Computed values

[r²SCAN] monazite-type praseodymium orthovanadate: atomic volume = 13.6 Å^3/atom
[r2SCAN+rVV10] MgZr₂ (R3̄m), (101̄4) slab: surface energy per unit area = 1.61 J m⁻²